DFT results

Formula	Symmetry	Case	Method	Result
orthorhombic NbPt2(100)	Immm	slab thickness = 4.2 Å	PET-MAD-S 1.6 (machine-learned potential)	surface energy σ 2.48 J/m²
MoIr2	Pnma	(100) surface, 9.5 Å film	r²SCAN+SOC	density of states N(E) averaged over approximately E_F ± 0.2 eV 0.853 states/eV per atom
tetragonal FeNi6Zn	P4/mmm	neutral Ni monovacancy (VNi) (next to 4 Fe and 8 Ni), calculated in a cell of 32 atoms	r2SCAN meta-GGA	density of states N(E) averaged over approximately E_F ± 0.4 eV 0.669 states/eV per atom; spin polarization around the Fermi energy -50.16 %; net spin magnetisation per cell 24.51 μB; largest atomic spin magnetic moment 3.094 μB
tetragonal ordered CdSe0.5Te0.5	P-4m2	-	HSE06@PBE	calculated largest spacing between adjacent energy levels near the Fermi level 1.135 eV; calculated energy gap between occupied and unoccupied states 1.135 eV
orthorhombic HMnNiO3	Cmc21	Mn-site Ag (AgMn), substituted fraction x = 1/4	HSE06 hybrid DFT	ΔE_sub 5.49 eV
trigonal Ba2Au6Ge3	P31m	neutral antisite Ge on the Au sublattice (GeAu) (4-fold site), 33-atom simulation cell, with respect to the elemental phases	GGA-PBEsol	formation energy E_f -0.06 eV
AlB2-type yttrium disilicide	-	Si-site Ge (GeSi), substituted fraction x = 1/16	r2SCAN meta-GGA	a-axis lattice constant 4.095 Å; lattice parameter c 3.983 Å; average distance from the impurity site to the 3 nearest atoms 2.431 Å; ΔV/V (per-atom volumes) 0.772 %
tetragonal Ba4Ru4As3P	I4mm	-	r2SCAN meta-GGA	density of states N(E) averaged over approximately E_F ± 0.4 eV 0.598 states/eV per atom; Hill-averaged shear modulus G_H 18.82 GPa; VRH-averaged elastic modulus E 47.66 GPa; enthalpy of mixing ΔH_mix from the P4/nmm end members BaRuP and BaRuAs 0.591 meV atom⁻¹; Poisson's ratio ν_H in the Hill approximation 0.266